substitutional Br impurity at a lattice site 1.9 Å beneath the (100) surface of Pd, relaxed Br position: off-site
functional: rev-vdW-DF2
remark: metastable, as the impurity lies over 1 eV lower away from the site
height of Br relative to the top atomic plane of the clean surface: -0.70 angstrom
shift of Br from its lattice site: 1.23 angstrom
shortest d(Br–Pd): 2.46 angstrom
net Bader charge of Br: -0.06 e
maximum host-atom displacement Δr_max: 0.39 angstrom